Calculated properties

Compound  Symmetry  Case  Method  Remark  Result
rhombohedral zirconium(IV) selenide  R3̄m, #166  free-standing 2D crystal, 2L  TASK  doubtful  electron effective mass m* 0.42 m_0
Ga5AlP2As4  P3m1  Ge substituting for P (site 2 of 2), 1 in 8  HSE06  -  computed widest band gap in the vicinity of the Fermi level 1.443 eV; computed HOMO-LUMO gap 0.000 eV
orthorhombic Ir₃Ni₃Zr₂  Pmmm, #47  -  HISS  -  DOS within ~0.4 eV of E_F 0.496 states/eV per atom
monoclinic Ge₂Hf₃Ni₂Si₂  Cm, #8  -  PET-OMat-S (machine-learned potential)  -  G_Hill 53.60 GPa; E_Hill 143.6 GPa; highest zone-center phonon frequency of the computed cell 425.4 cm^-1; mixing enthalpy with respect to C2/m Hf₃Ni₂Si₄ and C2/m Hf₃Ni₂Ge₄ 14.99 meV atom⁻¹; Poisson's ratio from the Hill-averaged bulk and shear moduli 0.340; polycrystalline P-wave velocity 4.694 km s⁻¹
Mg2CdHgTe4  I-4  -  B3PW91  -  computed bandgap energy 2.22 eV
beta-YPS  C2/m, #12  lithium substitutional on silicon (Li_{Si}), site fraction 1/6  BLYP  -  net spin magnetisation per cell 3 μB; maximum local spin moment 0.626 μB
tetragonal Bi₂CeLaNi₂  P4̄m2, #115  -  PBEsol+SOC  -  DOS within ~0.4 eV of E_F 1.360 states/eV per atom; maximum local spin moment 0.639 μB; largest single-atom μ_orb (magnitude) 0.641 μB; mixing enthalpy with respect to F4̄3m LaNiBi and F4̄3m CeNiBi 5.972 meV atom⁻¹
rhombohedral Cl₆LiTiTl₂  R3̄, #148  -  LDA  -  magnetization M 0.10 μB/atom
SrCu2Si2  I4/mmm  -  HSE06  doubtful: it includes the strain energy of another functional's geometry  ΔH_f -0.33 eV per atom
trigonal InNi₈Sc₃  P3m1, #156  neutral scandium-site vacancy (V_{Sc}) (next to 12 Ni and 4 Sc), simulation box of 36 atoms  r2SCAN  -  DOS within ~0.4 eV of E_F 0.896 states/eV per atom
BiTe2  C2/m  S substituting for Te (site 3 of 4), 1 in 24  HISS  doubtful: the k-points may have missed a band edge, or a crossing of bands  computed widest band gap in the vicinity of the Fermi level 1.238 eV; computed HOMO-LUMO gap 1.238 eV
tetragonal molybdenum oxide tetrachloride  I4, #79  -  vdW-DF3-opt2  -  computed bandgap energy 1.23 eV